Computed values

Al$_5$InP$_2$As$_4$ [Pmm2, No. 25], +2.4% biaxial (010) strain at constant perpendicular cell length
functional: PET-OMat-S (machine-learned potential)
ΔE vs. the undeformed cell: 13.21 meV/atom
average in-plane normal stress (+ tensile, − compressive): 3.584 GPa

AlScGaN$_3$ [I4mm, No. 107]
functional: PET-OMat-S (machine-learned potential)
incompressibility: 210 GPa

AgPt2YO4 [I4/mmm]
functional: MACE-MPA-0 (machine-learned potential)
ΔE$_f$: -1.22 eV atom⁻¹

Cd$_3$Cu$_3$VTi [P4mm, No. 99]
functional: PBE
remark: doubtful: it includes the strain energy of another functional's geometry
ΔE$_f$: 0.20 eV atom⁻¹